rev-vdW-DF2 predicts that ZrBr$_4$ in the solid state (molecular crystal, space group Pa-3, 8 formula units per primitive cell, hypothetical packing copied from the Ti analogue) (remark: the real compound may be bridged, and far less volatile) has an average zirconium–bromine bond length of 2.478 angstrom and a shortest intermolecular Br···Br distance of 3.96 angstrom.